Relaxed structures from a DFT study of a Ga vacancy near the interface of Al2O3 on In0.5Ga0.5As(110)

They can include metastable forms and reference structures, such as a clean host or a free molecule. Learned potentials proposed many of the starting structures, and made any amorphous part.

A periodic cell (Al60As54Ga29H4In24O90, net moment 1 μB), relaxed in r2SCAN:
261
Lattice="11.849 0 0 0 12.4576 0 0.4713 -0.3127 30.4117" pbc="T T T"
As 1.688 4.107 0.153
As 1.655 8.232 0.196
As 7.383 8.265 0.194
As 1.655 12.431 0.313
As 7.818 4.142 0.442
Ga 3.116 6.182 0.495
Ga 9.084 1.902 0.673
Ga 8.905 6.446 0.679
Ga 8.945 10.039 0.764
Ga 2.761 10.301 0.829
Ga 2.8 2.077 0.886
As 7.744 12.284 0.934
H 8.586 12.314 2.194
In 0.263 4.104 2.37
In 0.298 8.206 2.449
In 6.141 4.149 2.525
In 6.072 8.208 2.471
In 0.195 12.355 2.506
As 10.506 2.02 2.648
As 4.463 6.152 2.586
As 10.467 6.178 2.564
As 4.43 10.258 2.626
As 4.497 2.089 2.652
As 10.471 10.234 2.67
In 5.888 12.377 2.887
As 1.754 4.084 4.584
As 7.702 4.07 4.637
Ga 9.054 6.159 4.634
As 1.787 8.195 4.623
As 7.662 8.218 4.582
As 1.753 12.38 4.639
Ga 3.131 2.013 4.731
Ga 9.061 1.979 4.7
Ga 3.169 6.118 4.671
Ga 3.105 10.297 4.71
Ga 8.989 10.308 4.671
As 7.613 12.385 4.919
In 0.137 4.057 6.64
In 6.044 8.216 6.646
In 0.144 0.025 6.71
In 6.1 4.006 6.727
As 4.507 6.103 6.746
As 10.407 6.154 6.708
In 0.163 8.214 6.663
As 4.512 10.329 6.728
As 10.428 10.34 6.683
As 4.533 1.914 6.795
As 10.341 2.036 6.791
In 6.226 12.311 7.281
As 1.718 4.104 8.743
Ga 9.228 9.924 8.726
As 1.766 -0.05 8.76
Ga 3.112 2.059 8.818
Ga 9.1 6.116 8.805
Ga 3.087 6.165 8.765
As 7.625 8.126 8.762
As 1.727 8.247 8.756
Ga 3.13 10.296 8.765
As 7.667 4.09 8.891
As 8.737 1.881 9.131
In 6.31 0.089 10.291
As 4.578 10.456 10.739
In 11.98 0.001 10.793
As 4.457 6.197 10.813
In 11.998 8.279 10.844
As 10.342 10.376 10.816
As 4.496 1.979 10.862
In 6.01 4.102 10.949
In 0.182 4.151 10.855
As 10.399 6.199 10.907
In 6.024 8.29 10.862
As 10.368 2.11 10.97
As 7.522 -0.002 12.747
Ga 3.21 10.371 12.779
Ga 8.867 10.382 12.824
As 1.747 -0.072 12.881
As 1.789 4.083 12.929
Ga 3.106 6.186 12.859
As 7.618 8.231 12.937
As 1.785 8.301 12.881
Ga 3.152 1.988 12.969
Ga 8.949 2.002 13.015
As 7.607 4.112 13.035
Ga 8.997 6.17 12.973
In 11.857 -0.109 14.837
As 10.254 10.303 14.814
As 4.572 10.405 14.825
In 11.958 8.355 14.912
As 10.444 2.039 14.996
In 12.045 4.091 15.015
As 4.372 6.18 14.972
As 10.455 6.183 14.991
In 6 8.229 15.022
In 6.246 0 15.137
As 4.455 2.002 15.124
In 5.997 4.099 15.143
Ga 2.605 6.477 16.676
Ga 3.044 10.353 16.712
As 1.602 -0.074 16.906
Ga 8.907 10.262 16.884
Ga 2.802 2.04 16.997
As 7.923 3.824 16.994
Ga 9.021 6.018 16.997
As 1.396 8.529 17.123
As 7.57 8.06 17.151
As 7.768 -0.031 17.322
Ga 9.606 1.73 17.329
As 1.498 4.274 17.302
H 4.024 10.489 17.948
H 7.182 4.006 18.306
O 3.566 6.64 18.323
O 10.311 9.996 18.262
O 10.823 2.818 18.453
O 3.391 1.448 18.889
O 9.97 5.543 18.855
O 10.44 0.493 19.011
O 4.966 4.062 19.128
Al 11.337 4.437 19.089
Al 10.964 11.348 19.183
Al 2.095 0.141 19.272
Al 3.773 5.279 19.392
Al 3.847 7.842 19.575
Al 7.027 8.438 19.599
O 5.147 9.022 19.561
Al 9.727 9.101 19.7
O 8.033 9.872 19.665
O 0.771 11.185 19.717
O 8.751 7.659 19.867
Al 11.16 1.822 19.96
Al 4.012 2.677 19.984
O 6.257 11.564 20.051
O 2.761 4.076 20.229
Al 8.989 6.025 20.247
O 3.182 11.273 20.23
O 1.096 1.356 20.266
O 2.28 8.363 20.343
Al 4.842 10.611 20.308
O 5.926 2.292 20.4
Al 6.232 4.01 20.381
O 0.697 5.697 20.408
O 7.335 5.384 20.532
O 4.504 6.492 20.519
Al 1.863 10.106 20.522
O 11.274 8.543 20.646
O 10.933 3.602 20.741
O 10.054 10.745 20.745
Al 6.302 0.669 20.754
Al 8.084 11.187 20.759
Al 0.771 7.391 20.892
O 8.036 0.517 21.095
O 6.678 7.942 21.376
Al 1.645 4.606 21.492
Al 5.924 6.313 21.6
O 10.657 1.176 21.678
O 3.539 2.138 21.672
Al 1.849 1.776 21.795
O 5.431 4.488 21.909
O 9.811 5.927 21.871
Al 11.159 9.947 21.96
O 5.233 0.405 22.075
O 1.169 9.964 22.143
O 4.961 10.18 22.086
Al 8.998 1.395 22.227
Al 10.197 4.194 22.245
O 7.744 10.473 22.387
O 1.127 3.19 22.524
Al 6.436 9.246 22.536
O 8.733 3.129 22.605
O 2.606 5.433 22.715
O 0.552 7.076 22.706
O 1.406 0.488 22.958
Al 4.811 1.964 22.998
Al 10.611 7.144 23.004
Al 11.458 0.411 23.054
O 5.184 6.583 23.171
O 10.399 8.874 23.164
Al 4.742 11.595 23.23
Al 4.307 5.019 23.333
O 11.016 11.233 23.29
O 8.921 0.425 23.708
O 11.118 4.382 23.726
Al 1.947 9.656 23.706
O 2.876 8.174 23.817
O 6.438 1.953 23.892
Al 1.946 6.613 23.916
Al 7.94 11.37 23.947
O 4.262 3.409 24.048
Al 7.585 3.288 24.111
O 3.193 10.884 24.129
O 4.076 0.724 24.157
O 6.119 8.731 24.171
O 6.24 11.672 24.185
Al 0.454 2.986 24.306
O 11.167 1.548 24.364
Al 4.511 7.643 24.399
Al 2.333 0.555 24.488
O 6.927 4.749 24.649
O 10.114 6.712 24.63
Al 10.699 10.026 24.591
O 3.578 6.021 24.907
O 0.678 9.667 24.903
O 2.049 2.228 24.962
O 8.845 10.255 24.953
Al 9.493 1.262 25.23
Al 5.987 0.647 25.279
O 8.81 2.903 25.35
Al 11.22 5.33 25.27
O 0.891 6.393 25.394
Al 3.682 2.783 25.585
O 12.077 3.833 25.865
Al 6.539 8.508 25.892
O 2.04 -0.212 26.04
O 7.709 0.449 25.963
Al 3.314 11.018 25.97
O 7.513 7.012 26.07
O 4.805 8.173 26.12
Al 9.263 7.032 26.166
O 5.009 1.799 26.341
Al 6.844 5.307 26.282
O 4.922 11.466 26.305
O 10.758 10.318 26.364
Al 3.765 5.605 26.639
O 2.978 3.981 26.742
O 10.185 5.644 26.768
O 2.508 9.701 26.817
Al 0.64 9.94 26.765
Al 8.97 10.095 26.787
O 10.077 1.398 26.88
O 7.122 9.817 26.919
O 5.36 5.431 27.062
Al 1.167 6.814 27.147
Al 8.974 3.043 27.154
Al 1.309 3.66 27.265
O 9.44 8.37 27.295
O 2.887 6.956 27.433
O 7.724 4.305 27.483
Al 3.724 8.559 27.517
O 12.136 8.274 27.587
Al 7.913 0.332 27.732
Al 5.745 10.732 27.693
Al 1.75 0.31 27.824
O 0.931 1.963 27.821
O 0.731 5.265 27.956
O 0.49 11.445 27.961
O 9.063 11.454 27.992
Al 4.955 1.214 28.091
O 3.386 0.553 28.237
Al 11.072 1.84 28.247
O 6.272 -0.125 28.302
O 8.03 1.985 28.273
O 10.395 3.494 28.311
Al 10.844 5.199 28.358
O 4.726 9.578 28.479
Al 10.653 8.25 28.637
Al 10.717 11.468 28.795
Al 6.949 3.32 28.864
O 5.423 2.575 29.033
O 10.511 6.598 29.359
O 10.689 0.689 29.504
O 10.581 9.808 29.508
H 4.657 5.884 29.758

A periodic cell (Al60As54Ga29H4In24O90, net moment 1 μB), relaxed in r2SCAN:
261
Lattice="11.849 0 0 0 12.4576 0 0.4713 -0.3127 30.4117" pbc="T T T"
As 1.653 4.134 0.165
As 1.637 8.23 0.204
As 7.367 8.265 0.192
As 1.638 0.003 0.328
As 7.791 4.14 0.524
Ga 3.107 6.186 0.512
Ga 9.067 1.912 0.702
Ga 8.892 6.452 0.689
Ga 8.948 10.029 0.743
Ga 2.729 10.309 0.827
As 7.736 12.283 0.819
Ga 2.778 2.117 0.887
H 8.539 12.284 2.104
In 0.23 4.137 2.381
In 0.285 8.214 2.461
In 6.065 8.213 2.482
In 0.174 12.385 2.52
As 4.449 6.159 2.611
As 10.432 6.197 2.587
As 4.416 10.264 2.604
As 4.47 2.131 2.653
As 10.476 2.052 2.698
In 6.145 4.169 2.682
As 10.467 10.25 2.652
In 5.849 12.408 2.711
As 1.764 -0.034 4.63
As 1.693 4.121 4.606
As 1.775 8.219 4.631
As 7.646 8.236 4.593
Ga 8.961 2.049 4.717
Ga 3.105 2.086 4.734
Ga 3.156 6.145 4.693
Ga 9.037 6.165 4.673
Ga 3.089 10.324 4.692
Ga 8.996 10.311 4.652
As 7.612 12.404 4.684
As 7.614 4.122 4.91
In 0.118 4.12 6.714
As 10.357 6.172 6.744
In 0.124 8.229 6.662
In 6.052 8.259 6.684
As 10.383 10.312 6.689
As 4.489 10.356 6.719
In 0.175 12.341 6.702
In 6.046 0.014 6.78
As 10.411 1.961 6.762
As 4.506 2.122 6.785
As 4.495 6.162 6.759
In 6.184 4.171 7.294
As 1.697 8.288 8.748
As 1.751 -0.056 8.773
As 7.714 -0.05 8.836
Ga 3.098 2.027 8.815
As 8.935 2.122 8.784
As 1.739 4.12 8.768
Ga 3.075 6.241 8.762
Ga 8.896 6.169 8.783
As 7.645 8.314 8.762
Ga 3.101 10.33 8.754
Ga 9.064 10.321 8.768
In 6.152 4.154 10.274
As 10.405 1.967 10.802
In 11.975 4.111 10.826
As 4.481 6.171 10.769
As 10.357 6.165 10.829
In 11.974 8.239 10.839
In 6.043 8.26 10.832
As 10.362 10.312 10.848
As 4.495 10.361 10.777
In 0.169 12.337 10.841
In 6.023 0.03 10.901
As 4.482 2.123 10.86
As 7.558 4.12 12.634
Ga 8.932 2.056 12.847
Ga 3.128 6.173 12.822
Ga 3.167 10.344 12.843
Ga 8.903 10.353 12.847
As 1.771 -0.061 12.915
As 1.754 4.101 12.906
Ga 8.984 6.152 12.881
As 7.612 8.226 12.93
As 1.776 8.264 12.868
As 7.582 -0.008 12.993
Ga 3.134 2.032 12.963
In 11.842 -0.081 14.845
As 10.43 2.085 14.845
In 6.014 4.082 14.823
As 10.275 10.303 14.843
As 4.376 6.153 14.938
As 10.403 6.174 14.936
In 11.939 8.315 14.887
As 4.568 10.396 14.87
In 12.037 4.122 14.996
In 5.994 8.215 15.013
As 4.453 2.012 15.11
In 6.229 0.004 15.3
Ga 2.613 6.44 16.674
Ga 2.986 10.296 16.714
As 7.858 3.913 16.788
As 1.603 -0.078 16.904
Ga 8.943 10.29 16.921
Ga 2.805 2.035 16.995
Ga 8.989 6.073 16.952
Ga 9.468 1.903 17.136
As 1.357 8.457 17.108
As 7.561 8.104 17.151
As 1.473 4.245 17.303
As 7.83 0.021 17.425
H 6.93 3.987 17.977
H 3.917 10.379 17.991
O 3.589 6.63 18.315
O 10.339 9.964 18.287
O 10.722 2.755 18.385
O 9.94 5.516 18.802
O 3.402 1.446 18.884
Al 11.262 4.358 18.995
O 10.431 0.419 19.113
O 5.003 4.054 19.144
Al 10.997 11.31 19.216
Al 2.101 0.137 19.275
Al 3.806 5.276 19.395
Al 3.869 7.844 19.565
Al 7.046 8.438 19.611
O 5.173 9.023 19.578
Al 9.748 9.08 19.728
O 8.059 9.863 19.687
O 0.816 11.157 19.714
Al 11.125 1.782 19.938
O 8.765 7.64 19.857
Al 4.027 2.667 19.988
O 6.279 11.557 20.066
O 2.796 4.072 20.226
Al 9.007 6.004 20.229
O 1.091 1.354 20.252
O 2.313 8.37 20.346
Al 4.868 10.607 20.342
O 3.216 11.285 20.257
O 5.941 2.282 20.425
Al 6.245 3.998 20.419
O 0.751 5.714 20.444
O 7.357 5.36 20.515
O 4.531 6.494 20.514
Al 1.907 10.109 20.549
O 10.905 3.586 20.674
O 11.291 8.518 20.678
Al 6.324 0.658 20.776
O 10.078 10.706 20.778
Al 8.127 11.187 20.771
Al 0.808 7.392 20.916
O 8.051 0.51 21.134
O 6.708 7.935 21.389
Al 1.683 4.613 21.491
Al 5.939 6.316 21.607
O 10.669 1.21 21.717
O 3.542 2.125 21.674
Al 1.842 1.775 21.782
O 5.458 4.497 21.934
O 9.839 5.916 21.852
Al 11.183 9.928 21.987
O 5.244 0.395 22.09
O 4.985 10.171 22.114
Al 10.224 4.18 22.218
O 1.194 9.956 22.16
Al 9.009 1.404 22.256
O 7.765 10.471 22.401
O 1.127 3.196 22.507
O 8.743 3.141 22.62
Al 6.465 9.238 22.553
O 2.634 5.425 22.736
O 0.576 7.086 22.734
O 1.41 0.495 22.962
Al 4.816 1.957 23.004
Al 10.63 7.135 23.001
Al 11.462 0.412 23.074
O 5.198 6.594 23.175
O 10.416 8.864 23.191
O 11.034 11.228 23.305
Al 4.761 11.59 23.253
Al 4.333 5.023 23.36
O 8.938 0.429 23.737
O 11.129 4.374 23.715
Al 1.965 9.651 23.728
O 2.895 8.171 23.839
O 6.451 1.957 23.9
Al 1.964 6.61 23.926
Al 7.959 11.371 23.954
Al 7.593 3.297 24.13
O 4.274 3.403 24.052
O 3.209 10.881 24.146
O 4.086 0.724 24.17
O 6.147 8.727 24.19
O 6.262 11.679 24.206
Al 0.464 2.988 24.302
O 11.184 1.546 24.393
Al 4.533 7.646 24.415
Al 2.34 0.562 24.489
O 10.116 6.695 24.624
Al 10.713 10.025 24.608
O 6.906 4.74 24.691
O 3.612 6.019 24.927
O 0.693 9.667 24.921
O 2.059 2.236 24.963
O 8.859 10.26 24.968
Al 6.009 0.66 25.292
Al 9.506 1.275 25.256
Al 11.226 5.325 25.265
O 8.818 2.918 25.374
O 0.905 6.386 25.399
Al 3.693 2.783 25.589
O 12.083 3.833 25.863
Al 6.557 8.509 25.913
O 2.047 -0.202 26.045
O 7.719 0.474 25.991
Al 3.325 11.029 25.985
O 7.523 7.007 26.09
O 4.821 8.181 26.134
Al 9.274 7.028 26.164
Al 6.847 5.307 26.324
O 4.933 11.467 26.321
O 5.019 1.803 26.353
O 10.773 10.322 26.379
O 2.991 3.983 26.748
Al 3.781 5.607 26.661
O 10.197 5.642 26.772
O 2.52 9.711 26.836
Al 0.653 9.945 26.779
Al 8.985 10.1 26.799
O 10.084 1.417 26.909
O 7.137 9.82 26.939
O 5.37 5.447 27.115
Al 1.179 6.815 27.147
Al 8.977 3.047 27.185
Al 1.317 3.666 27.258
O 9.455 8.369 27.292
O 2.896 6.963 27.441
O 7.727 4.307 27.528
Al 3.736 8.565 27.528
O 12.149 8.274 27.593
Al 5.756 10.733 27.708
Al 1.754 0.32 27.827
Al 7.922 0.341 27.757
O 0.94 1.975 27.831
O 0.742 5.267 27.957
O 0.499 11.456 27.975
O 9.08 11.466 27.998
Al 4.96 1.212 28.102
O 3.391 0.55 28.247
O 6.28 -0.123 28.319
Al 11.084 1.856 28.274
O 8.043 1.989 28.317
O 10.399 3.506 28.343
Al 10.857 5.207 28.364
O 4.736 9.58 28.497
Al 10.665 8.248 28.634
Al 10.728 11.481 28.811
Al 6.951 3.315 28.91
O 5.423 2.569 29.054
O 10.511 6.601 29.366
O 10.706 0.705 29.534
O 10.589 9.807 29.504
H 4.651 5.881 29.778

A periodic cell (Al60As54Ga29H4In24O90, net moment 1 μB), relaxed in r2SCAN:
261
Lattice="11.849 0 0 0 12.4576 0 0.4713 -0.3127 30.4117" pbc="T T T"
As 1.616 4.149 0.128
As 1.586 8.274 0.179
As 7.328 8.303 0.175
As 1.589 0.009 0.321
As 7.788 4.194 0.44
Ga 3.046 6.225 0.475
Ga 9.036 1.949 0.669
Ga 8.867 6.5 0.675
Ga 8.904 10.072 0.731
Ga 2.686 10.332 0.847
As 7.688 12.321 0.802
Ga 2.714 2.12 0.882
H 8.492 12.339 2.087
In 0.183 4.149 2.352
In 0.235 8.249 2.44
In 6.063 4.189 2.495
In 6.006 8.239 2.462
In 0.121 12.384 2.517
As 4.408 2.134 2.631
As 10.446 2.057 2.643
As 4.379 6.189 2.567
As 10.401 6.227 2.565
As 4.347 10.288 2.642
As 10.399 10.264 2.653
In 5.808 12.418 2.722
As 1.647 4.115 4.577
As 7.605 4.1 4.601
Ga 8.967 6.181 4.633
As 1.704 8.231 4.624
As 7.568 8.246 4.586
As 1.648 -0.042 4.672
As 7.555 -0.038 4.688
Ga 3.023 2.047 4.716
Ga 9.004 2.032 4.704
Ga 3.074 6.145 4.653
Ga 3.015 10.327 4.741
Ga 8.926 10.329 4.665
In 11.82 3.985 6.609
In 11.881 8.244 6.638
In 11.802 0.025 6.709
As 4.402 6.119 6.727
As 10.326 6.154 6.692
In 5.974 8.219 6.69
As 10.294 10.331 6.713
As 4.419 1.996 6.765
In 6.067 4.066 6.753
As 4.419 10.341 6.768
In 6.098 -0.061 6.896
As 10.123 2.042 6.879
As 7.764 3.91 8.733
As 1.577 4.021 8.743
Ga 2.965 6.099 8.738
Ga 8.906 6.072 8.729
As 1.617 8.194 8.727
As 7.618 8.198 8.741
Ga 8.851 10.355 8.742
As 1.6 -0.082 8.783
Ga 2.997 1.984 8.803
Ga 2.977 10.268 8.781
As 7.801 0.102 8.863
In 6.01 3.982 10.681
As 4.418 6.076 10.738
In 5.981 12.271 10.685
As 4.403 1.916 10.85
As 10.292 6.082 10.842
In 6.009 8.145 10.784
In 11.894 8.175 10.819
As 4.396 10.201 10.816
As 10.278 10.255 10.802
In 11.976 4.074 10.938
In 11.982 12.244 10.952
As 10.631 1.931 11.757
Ga 3.161 6.087 12.835
As 1.742 8.132 12.846
Ga 8.855 10.261 12.807
Ga 8.49 1.904 12.907
As 7.381 4.068 12.945
Ga 8.901 6.039 12.883
As 7.549 8.131 12.926
Ga 3.178 10.169 12.943
Ga 3.118 1.908 12.967
As 1.827 4.039 12.95
As 1.836 12.219 12.961
As 7.341 12.23 12.962
As 10.552 1.944 14.328
In 11.827 8.117 14.762
As 10.256 10.181 14.787
In 11.878 12.207 14.837
As 10.308 6.005 14.919
In 12.031 4.036 14.974
As 4.354 6.094 14.993
In 6.03 8.1 15.072
As 4.47 10.191 15.092
As 4.412 1.903 15.16
In 5.946 4 15.159
In 6.112 -0.141 15.298
Ga 2.539 6.333 16.65
Ga 2.694 9.926 16.782
As 7.98 3.726 16.948
Ga 9.013 10.138 16.883
Ga 2.782 1.94 17.014
Ga 9.034 5.948 17.03
As 1.579 12.232 16.99
As 1.024 8.165 17.076
As 7.614 7.995 17.193
As 7.903 -0.125 17.308
As 1.454 4.14 17.29
Ga 9.609 1.641 17.592
H 3.442 9.494 18.222
H 7.268 3.759 18.291
O 3.535 6.659 18.251
O 10.395 10.01 18.285
O 10.834 2.811 18.497
O 3.416 1.469 18.901
O 9.985 5.53 18.859
O 10.469 0.514 19.093
O 5.004 4.121 19.106
Al 11.379 4.463 19.119
Al 11.042 11.366 19.203
Al 2.144 0.157 19.328
Al 3.841 5.377 19.392
Al 3.873 8.008 19.365
Al 7.091 8.484 19.626
O 5.283 9.111 19.559
Al 9.792 9.136 19.732
O 8.103 9.917 19.671
O 0.829 11.215 19.799
O 8.82 7.697 19.883
Al 11.217 1.856 20.039
Al 4.039 2.742 19.969
O 6.322 11.64 20.038
O 2.813 4.156 20.208
O 3.269 11.285 20.204
O 1.143 1.389 20.298
Al 9.024 6.058 20.255
O 2.308 8.381 20.308
O 5.961 2.348 20.405
Al 6.261 4.071 20.368
O 0.709 5.71 20.392
O 4.579 6.652 20.401
Al 4.939 10.655 20.362
O 7.371 5.429 20.502
Al 1.948 10.116 20.547
O 11.33 8.58 20.663
Al 6.351 0.73 20.78
O 10.971 3.623 20.761
O 10.117 10.781 20.76
Al 8.152 11.239 20.762
Al 0.821 7.415 20.87
O 8.088 0.575 21.11
O 6.759 7.991 21.398
Al 1.694 4.651 21.488
Al 5.92 6.403 21.556
O 10.703 1.217 21.719
O 3.581 2.195 21.663
Al 1.898 1.822 21.827
O 5.427 4.587 21.86
O 9.854 5.957 21.874
Al 11.234 9.985 21.973
O 5.258 0.437 22.073
O 5.024 10.221 22.115
O 1.246 9.992 22.165
Al 9.041 1.442 22.258
Al 10.237 4.234 22.265
O 7.795 10.53 22.389
O 1.171 3.242 22.529
O 8.772 3.176 22.619
Al 6.504 9.285 22.559
O 2.654 5.484 22.703
O 0.597 7.096 22.69
O 1.452 0.531 22.98
Al 4.844 2.002 23.003
Al 10.661 7.182 23.004
Al 11.505 0.449 23.092
O 5.197 6.658 23.136
O 10.456 8.911 23.167
Al 4.353 5.077 23.329
O 11.073 11.268 23.3
Al 4.783 11.635 23.254
O 8.974 0.465 23.728
O 11.161 4.417 23.742
Al 1.999 9.698 23.738
O 2.915 8.214 23.834
O 6.476 1.993 23.882
Al 1.988 6.655 23.911
O 4.305 3.458 24.035
Al 7.986 11.416 23.958
Al 7.614 3.332 24.122
O 4.113 0.764 24.156
O 6.171 8.771 24.187
O 3.247 10.92 24.156
O 6.288 11.72 24.189
Al 0.497 3.034 24.33
O 11.213 1.593 24.392
Al 4.554 7.691 24.402
Al 2.375 0.607 24.513
O 6.931 4.791 24.642
O 10.156 6.751 24.628
Al 10.74 10.06 24.596
O 3.633 6.058 24.904
O 0.719 9.706 24.917
O 2.098 2.284 24.96
O 8.883 10.288 24.95
Al 6.019 0.681 25.299
Al 9.526 1.311 25.253
Al 11.264 5.374 25.284
O 8.843 2.955 25.355
O 0.935 6.439 25.39
Al 3.723 2.851 25.587
O 12.125 3.881 25.887
Al 6.58 8.551 25.908
O 7.747 0.5 25.968
Al 3.357 11.076 25.999
O 2.077 -0.16 26.058
O 7.551 7.053 26.066
O 4.843 8.219 26.124
Al 9.302 7.075 26.165
O 5.035 1.848 26.337
Al 6.875 5.356 26.278
O 4.972 11.532 26.305
O 10.793 10.367 26.36
Al 3.802 5.657 26.646
O 3.012 4.036 26.75
O 10.221 5.688 26.771
O 2.544 9.755 26.83
Al 0.67 9.992 26.776
Al 9.01 10.143 26.788
O 10.109 1.462 26.897
O 7.161 9.868 26.923
O 5.397 5.482 27.07
Al 1.201 6.87 27.145
Al 9.012 3.101 27.164
Al 1.347 3.715 27.305
O 9.474 8.416 27.289
O 2.921 7.011 27.427
O 7.759 4.362 27.473
Al 3.761 8.609 27.52
O 12.163 8.324 27.582
Al 7.951 0.389 27.741
Al 5.79 10.787 27.699
O 0.964 2.004 27.831
Al 1.777 0.349 27.858
O 0.759 5.332 27.961
O 0.51 11.489 27.966
O 9.101 11.509 27.98
Al 4.98 1.262 28.095
O 6.308 -0.069 28.303
O 3.424 0.573 28.251
Al 11.106 1.895 28.269
O 8.052 2.045 28.268
O 10.428 3.55 28.327
Al 10.874 5.256 28.371
O 4.764 9.633 28.47
Al 10.684 8.296 28.638
Al 6.962 3.381 28.849
Al 10.741 11.519 28.813
O 5.436 2.64 29.009
O 10.512 6.652 29.361
O 10.704 0.743 29.516
O 10.586 9.851 29.503
H 4.582 5.925 29.731
